{"formula": "As1 Au2 Ba1 Bi1", "sg": "P21/m", "xc": "r2SCAN+rVV10", "ΔE_f [eV/atom]": -0.61}